{"formula": "Dy2Mo3Si4", "sg": "P21/c", "xc": "DFT (r2SCAN)", "real part of the dielectric function at 633 nm": 6.8, "optical dielectric constant (imaginary part, 633 nm)": 19}
{"formula": "Y3Mg2Ru", "sg": "Cmmm", "xc": "DFT (r2SCAN)", "real part of the dielectric function at 633 nm": 0.60, "optical dielectric constant (imaginary part, 633 nm)": 20}
{"formula": "Pd5Au6Bi", "sg": "Immm", "xc": "DFT (r2SCAN)", "real part of the dielectric function at 633 nm": -9.2, "optical dielectric constant (imaginary part, 633 nm)": 17}
{"formula": "Y2MgRu5B2", "sg": "P4/mbm", "xc": "DFT (r2SCAN)", "real part of the dielectric function at 633 nm": -7.3, "optical dielectric constant (imaginary part, 633 nm)": 14}
{"formula": "ScTi2NiIr2Al3", "sg": "Amm2", "xc": "DFT (r2SCAN)", "real part of the dielectric function at 633 nm": 1.9, "optical dielectric constant (imaginary part, 633 nm)": 24}
{"formula": "Hf4AlSi", "sg": "I422", "xc": "DFT (r2SCAN)", "real part of the dielectric function at 633 nm": 4.2, "optical dielectric constant (imaginary part, 633 nm)": 16}
{"formula": "Er5Tl3", "sg": "I4/mcm", "xc": "DFT (r2SCAN)", "real part of the dielectric function at 633 nm": -4.7, "optical dielectric constant (imaginary part, 633 nm)": 12}
{"formula": "La2Y2CBi2", "sg": "I4/mmm", "xc": "r²SCAN+rVV10", "real part of the dielectric function at 633 nm": 8.2, "optical dielectric constant (imaginary part, 633 nm)": 7.7}
{"formula": "La3RuAl3Si2", "sg": "P-62m", "xc": "DFT (r2SCAN)", "real part of the dielectric function at 633 nm": 12, "optical dielectric constant (imaginary part, 633 nm)": 22}
{"formula": "MnRhAs", "sg": "P-62m", "xc": "DFT (r2SCAN)", "real part of the dielectric function at 633 nm": 8.6, "optical dielectric constant (imaginary part, 633 nm)": 16}
{"formula": "Hf3AgC", "sg": "Cmcm", "xc": "DFT (r2SCAN)", "real part of the dielectric function at 633 nm": -2.5, "optical dielectric constant (imaginary part, 633 nm)": 17}
{"formula": "LaYCoCu", "sg": "Amm2", "xc": "DFT (r2SCAN)", "real part of the dielectric function at 633 nm": -3.0, "optical dielectric constant (imaginary part, 633 nm)": 18}